Within SCAN, Pd₃S₂ (R32, rhombohedral) is found to have a density of electronic states g(E) within roughly 0.2 eV on either side of the Fermi level of 0.352 states/eV per atom.
Within vdW-DF-cx, Ta2Au2In (I4/mmm) is found to have a density of electronic states g(E) within roughly 0.2 eV on either side of the Fermi level of 0.848 states/eV per atom.
Within rMS-RPBEl, Ti₂Mo₂Pt (I4/mmm, tetragonal) is found to have a density of electronic states g(E) within roughly 0.2 eV on either side of the Fermi level of 0.542 states/eV per atom.
Within r2SCAN-L, Ta₄Ti₂C₃ (P3m1, trigonal) is found to have a density of electronic states g(E) within roughly 0.2 eV on either side of the Fermi level of 0.728 states/eV per atom.
In₂Te (R-3m, rhombohedral) was studied in r2SCAN+SOC, where its density of electronic states g(E) within roughly 0.2 eV on either side of the Fermi level equals 0.327 states/eV per atom.
Within BEEF-vdW, Pd₂AuCu₃ (P4/mmm, tetragonal) is found to have a density of electronic states g(E) within roughly 0.2 eV on either side of the Fermi level of 0.277 states/eV per atom.
Within DFT-LDA, MgHfIrRh (F-43m, cubic) is found to have a density of electronic states g(E) within roughly 0.2 eV on either side of the Fermi level of 0.221 states/eV per atom, an average v_F of 4.363 10⁵ m/s, a shear modulus (VRH average) of 79.38 GPa, a Young's modulus E in the Hill approximation of 210.5 GPa, an elastic modulus C11 of 276.0 GPa and an elastic modulus C12 of 164.6 GPa.
Within PBEsol+D3(BJ)+U, SmBi₂O₄Cl (P4/mmm, tetragonal) (remark: doubtful: the cell isn't fully relaxed) is found to have a density of electronic states g(E) within roughly 0.2 eV on either side of the Fermi level of 0.487 states/eV per atom, a spin polarisation near the Fermi level of 100 % and a maximum atom-resolved spin moment of 5.020 Bohr magnetons.
Within r2SCAN+SOC, PdAlTe4 (C2/m) (-0.8% biaxial strain in the (001) plane) is found to have a density of electronic states g(E) within roughly 0.2 eV on either side of the Fermi level of 0.406 states/eV per atom.
TiIr7 (Fm-3m) (+2% biaxial strain in the (001) plane, other dimensions held) was studied in DFT (PBEsol), where its density of electronic states g(E) within roughly 0.2 eV on either side of the Fermi level equals 0.661 states/eV per atom, its strain energy E_s equals 27.42 meV/atom and its average in-plane stress (tensile positive) equals 14.77 GPa.
LaPtCu₄ (P-6m2, hexagonal) was studied in TM, where its density of electronic states g(E) within roughly 0.2 eV on either side of the Fermi level equals 0.475 states/eV per atom.
InLaPt₄ (F-43m, cubic) was studied in r2SCAN meta-GGA, where its density of electronic states g(E) within roughly 0.2 eV on either side of the Fermi level equals 0.437 states/eV per atom, its orientationally averaged unscreened plasma frequency equals 3.186 eV and its (ρλ)_avg over directions equals 19.84 10⁻¹⁶ Ω m².